r2SCAN run on ZrN (Fm-3m), in tension along [110], other stresses relaxed finished: transverse strain (along [001], at 1% tensile strain) = -0.1 %, transverse strain (along [001], at 2.5% tensile strain) = -0.3 %, transverse strain (along [001], at 5% tensile strain) = -0.7 %, transverse strain (along [001], at 7.5% tensile strain) = -1.1 %, transverse strain (along [001], at 10% tensile strain) = -1.6 %, transverse strain (along [001], at 12.5% tensile strain) = -2.0 %
r2SCAN run on P at the Σ = 9 (114)[1-10] symmetric tilt grain boundary in fcc Rh, substituting for Rh, 0.82 solute atoms per nm² finished: shortest P-Rh distance = 2.30 Å, Bader charge of the P solute = 0.13 e, expansion normal to the boundary, relative to the clean one = 0.03 Å
r2SCAN run on amorphous In-Ga-Zn oxide (In:Ga:Zn = 1:3:6), O atom (of a hydroxyl; neighbours Zn at 1.98 Å (which has 4 O), Zn at 2.05 Å (4 O), Zn at 2.08 Å (4 O); H at 0.997 Å; 1.0 Å from the defect) at interstitial H (charge +1; as a hydroxyl; nearest metals Zn at 2.4 Å, Zn at 2.4 Å, Zn at 2.5 Å, Ga at 2.6 Å and Zn at 2.6 Å) (remark: such values missed their lab check; a learned potential made the glass) finished: quadrupole coupling C_Q of ¹⁷O = -3.81 MHz, field-gradient asymmetry η = 0.44
HSE06 on r2SCAN geometries run on amorphous In-Zn-O with In:Zn = 2:1, O atom (bonded to 2 In and 2 Zn; 3.68 Å from the defect) at interstitial H (charge +1; as a hydroxyl; nearest metals Zn at 2.4 Å, Zn at 2.6 Å, In at 2.7 Å, In at 2.9 Å and In at 2.9 Å) (remark: such values missed their lab check; a learned potential made the glass) finished: quadrupole coupling C_Q of ¹⁷O = 5.71 MHz
r2SCAN run on amorphous Ga-Zn-O with Ga:Zn = 1:5, H atom (neighbours Zn at 1.74 Å (which has 3 O), Zn at 1.80 Å (3 O), Ga at 2.15 Å (3 O); nearest O at 2.55 and 2.60 Å) at an O vacancy holding one H (charge 0; as H on metal; the missing O was bonded to 1 Ga and 2 Zn; nearest metals Ga at 1.6 Å, Zn at 1.9 Å, Zn at 1.9 Å, Zn at 2.9 Å and Ga at 3.2 Å) (remark: a learned potential made the glass; it may ionize in a larger cell; this form is never the stable one in HSE06) finished: net s spin on the atom (in its PAW sphere) = 0.054 electrons
r2SCAN run on rhombohedral BaTiO3 (R3m), Pd on Ti's site (remark: the spin is unsure) finished: local moment on the Pd atom (charge -2, in its PAW sphere) = 1.32 μB
RPBE//r2SCAN+rVV10 run on initially bare cubic TaN(100), after adsorbing 5.2 H per nm², 0.77 nm² cell (remark: r2SCAN+rVV10's magnetism here may be an artefact; the slab may be too thin; the starting surface has a lower form) finished: work function = 4.93 eV, change in work function from the unmodified surface = 1.99 eV
r2SCAN run on Th substituting for Ir at the Σ9 (221)[1-10] symmetric tilt grain boundary in fcc Ir, one Th atom per 0.45 nm² of boundary, pulled along its normal at 0 K with the lateral lattice held, 76-site bicrystal 5.4 Å across at its narrowest with boundaries 13 Å apart, strain counted from the clean bicrystal's length, tension positive finished: normal stress (at 0% strain) = -9.0 GPa, normal stress (at 3% strain) = 6.7 GPa, normal stress (at 6% strain) = 16.7 GPa
r2SCAN run on amorphous In-Ga oxide (In:Ga = 1:1), O atom (bonded to 3 Ga; 3.60 Å from the defect) at an O vacancy (charge +2; the missing O was bonded to 2 In and 2 Ga; nearest metals Ga at 2.0 Å, Ga at 2.1 Å, In at 2.4 Å, In at 2.5 Å and Ga at 3.2 Å) (remark: such values missed their lab check; a learned potential made the glass) finished: quadrupole coupling C_Q of ¹⁷O = 6.01 MHz, field-gradient asymmetry η = 0.18
PBEsol run on Co (P63/mmc), close-packed steps (A and B in turn) on the (0001) surface, unreconstructed, one layer high, from the vicinal (01-18) surface with terraces 8.5 Å wide, with two sorts of step in turn, for the Co atom with 10 neighbours within 2.92 Å finished: outward displacement from the bulk site (normal to the vicinal surface) = 0.06 Å, mean change in its bond lengths from the bulk = 0.0 %, centre of its occupied d states (relative to the Fermi level) = -2.10 eV, atomic magnetic moment = 1.68 μB
HSE06 run on H interstitial in amorphous InGaZnO4 (cooling rate 270 K/ps) (remark: a learned potential made the glass; not checked against measurements; the RPA puts such levels lower in energy; some of its traps are shallow in r2SCAN, and may ionise in a larger cell) finished: standard deviation over sites of the transition level (+1/-1) = 0.25 eV
TASK run on near-interface As vacancy at Al2O3 on cation-terminated In0.5Ga0.5As(001), 4.9 Å into the In0.5Ga0.5As from interface 1, the upper cation-terminated (001) face of In0.5Ga0.5As against Al2O3 (remark: one site in one model; one charge is only metastable; the same calculation in HSE06 missed its lab check) finished: transition level above valence band of In0.5Ga0.5As (+3/+2) = -0.37 eV
HSE06 run on rhombohedral Bi2Se3 (R-3m), F on Se's site, on the 6c site with 3 Bi neighbours at a mean 2.85 Å, with the pure elements as reservoirs (remark: not checked against measurements) finished: formation energy with Fermi level in mid gap = -2.28 eV, most stable charge with Fermi level in mid gap = 1 e, formation energy with Fermi level at valence band top (charge +1) = -2.70 eV
HSE06-D3(BJ)//r2SCAN+rVV10 run on otherwise unpassivated GaAs(110) surface, reaction CH3* + H* → CH4(g) (recombinative desorption) at two bonded surface atoms (Ga-CH3 and P-H), 1.35 nm² cell (remark: r2SCAN+rVV10 missed its lab check on barriers; a higher saddle may lie on the way) finished: activation barrier = 1.93 eV, reverse barrier (from the adsorbed products) = 1.91 eV
transition-state theory with Eckart tunneling on PW6B95-D3(BJ)//ωB97X-D3(BJ) run on the gas-phase abstraction Rh(EtCp)(CO)2 + OH → Rh(cyclo[C(CH2CH2)CHCHCHCH])(CO)2 + H2O (remark: not checked against measurements) finished: log10 of the rate constant in cm³ molecule⁻¹ s⁻¹ (100 °C, high-pressure limit) = -12.1, log10 of the rate constant in cm³ molecule⁻¹ s⁻¹ (200 °C, high-pressure limit) = -12.4, log10 of the rate constant in cm³ molecule⁻¹ s⁻¹ (300 °C, high-pressure limit) = -12.6, log10 of the rate constant in cm³ molecule⁻¹ s⁻¹ (400 °C, high-pressure limit) = -12.6
binary-encounter-Bethe (BEB) theory on G0W0 levels//ωB97X-D3(BJ) run on gaseous Hf(vinyl)(NMe2)3, name: tris(dimethylamido)(vinyl)hafnium (remark: not checked against measurements) finished: total electron-impact ionization cross section at 70 eV = 37.2 Å², total electron-impact ionization cross section at 100 eV = 35.9 Å², total electron-impact ionization cross section at 200 eV = 28.2 Å², total electron-impact ionization cross section at 500 eV = 16.4 Å², total electron-impact ionization cross section at 1000 eV = 9.92 Å²